Simulation summary

Task: estimate the revPBE result for a (11-20)-oriented slab of AsP (ca. 9 Å thick, outermost arsenic exchanged for antimony).
Answer: work function 4.25 eV

Q: What does RPBE give for the (100) surface of TiNbO4 (I-4m2) (7.8 Å film)?
A: The work function is 3.53 eV.

Task: estimate the GGA-PBEsol result for a (11-20)-oriented surface of hexagonal zirconium molybdenum nitride ZrMoN₂ (P-6m2) (film thickness 4.4 Å).
Answer: work function 3.67 eV

Q: What does r²SCAN give for a (110)-oriented surface of tetragonal Nb₂VCN₂ (I4/mmm) (film thickness 8.6 Å)?
A: The work function is 3.27 eV.

Task: estimate the WC result for a (100)-oriented surface of monoclinic ordered TiGe₀.₅Si₁.₅ (C2) (film thickness 8.4 Å).
Answer: work function 4.09 eV

Task: estimate the r²SCAN result for S substituting for Cl in a sheet of ZrCl (25% S) (remark: doubtful).
Answer: work function 5.50 eV

Task: estimate the BLYP result for the (11-20) surface of GeBiTe2 (R-3m) (6.2 Å film).
Answer: work function 4.16 eV

Q: What does GGA-PBEsol give for a (110)-oriented surface of L10 CuNi (film thickness 8.7 Å)?
A: The work function is 5.00 eV.